Crystal; Symmetry; Functional; Remark; Magnetic moment [μB per atom]
RbSnF₃; No. 62; r²SCAN+rVV10; -; 0.00
Li₂ZnSiTe₄; No. 121; r²SCAN+rVV10; -; 0.00
RbTi2NbBi4; C2/m; r2SCAN; -; 0.00
Sr₂CaSi₃P₆; No. 122; r²SCAN+rVV10; -; 0.00
LiB₁₃C₂; No. 74; r2SCAN; -; 0.00
Pr₂Ti₂O₅S₂; No. 139; r2SCAN; 4f moments left out; 0.00
Ti2CO2; R-3m; vdW-DF3-opt2; -; 0.00
ordered Sn₀.₅Ge₀.₅Se; No. 8; rev-vdW-DF2; -; 0.00
RbCu3Cl4; I222; r2SCAN; -; 0.00
AlCrO3; R3c; r2SCAN; -; 0.60
SrCuH₃; No. 221; r2SCAN; -; 0.00
Cs₂LiScI₆; No. 164; r²SCAN+rVV10; -; 0.00
CsCl-type cesium bromide; No. 221; r²SCAN+rVV10; -; 0.00
Be2BrF3; Ama2; r2SCAN; -; 0.00
Li₃AuTe₂; No. 224; r2SCAN; -; 0.00
Cs₂AgNbS₄; No. 70; r²SCAN+rVV10; -; 0.00